{"compound": "Hg2CuTi-type Ti₂FeGa", "system": "-1.2% uniaxial strain along [111]", "method": "LDA (VWN)", "N(E) within ~0.2 eV of EF [states/eV per atom]": 1.653, "mean Fermi speed [10⁵ m/s]": 1.503}
{"compound": "SrCuAs", "space_group": "P6₃/mmc", "method": "HSE06", "calculated bandgap energy [eV]": 0.6}
{"compound": "ordered MgMnS₁.₅Se₀.₅", "space_group": "Cm", "system": "+3% uniaxial strain along [001], other dimensions held", "method": "r²SCAN", "magnetization M [μB/atom]": 0.0}
{"compound": "Cd₂Mg₅S₇", "space_group": "R3m", "method": "r²SCAN", "conduction-band effective mass [mₑ]": 0.29}